Computed values

1. Mg4Ag2Zn in R-3m: DFT (r2SCAN) optical absorption per unit volume of a small spherical particle in water between 400 and 700 nm 11 μm²/μm³, optical absorption per unit volume of a small spherical particle in water between 700 and 1350 nm 3.4 μm²/μm³
2. NbVW<sub>2</sub> in F-43m, no. 216: DFT (r2SCAN) optical absorption per unit volume of a small spherical particle in water between 400 and 700 nm 11 μm²/μm³, optical absorption per unit volume of a small spherical particle in water between 700 and 1350 nm 4.8 μm²/μm³